Calculated properties

Compound & Space group & System & Method & Extinction ratio of the wire grid at 365 nm [dB] & Transmittance of the wire-grid polariser at a wavelength of 365 nm [%] \\
\hline
WNiB & Cmcm & gap: HSE06, wavelength: 365, period: 100, width: 30, height: 150 & Meep, on PBEsol & 36.7 & 66 \\
AsRh$_4$Sc$_3$Te$_3$Ti & P$\bar{4}$2m & gap: HSE06, wavelength: 365, period: 100, width: 30, height: 150 & Meep, on r2SCAN with the gap of HSE06 & 48.5 & 60 \\
PbSc$_2$SeTe$_3$ & Pnma & gap: own, wavelength: 365, period: 100, width: 30, height: 150 & Meep, on r2SCAN & 34.9 & 64 \\
InGa3Sb4 & I-42m & - & Meep, on r2SCAN with the gap of HSE06 & 37.7 & 60 \\
InSn3As & Pmn21 & - & Meep, on r2SCAN & 47.4 & 61 \\
AlSiY & P6$_3$/mmc & - & Meep, on r2SCAN & 30.5 & 65 \\
Bi$_3$Ir$_8$S$_2$Sb$_5$Se$_6$ & P1 & - & Meep, on r2SCAN with the gap of HSE06 & 60.9 & 57 \\
GeSc$_2$Se$_4$ & R$\bar{3}$m & gap: G0W0, wavelength: 365, period: 100, width: 30, height: 150 & Meep, on r2SCAN+rVV10 with the gap of G0W0@r2SCAN & 36.1 & 50 \\